Computed values

- 2H-WS2 (space group P63/mmc), pair made of a H interstitial defect and a Ta dopant on a W site, 2H polytype, experimental lattice parameters, 0 charge state, C2v-symmetric: r²SCAN mean distance from H to 2 W neighbours (for the defect's H) 1.832 Å, net spin moment 0 μB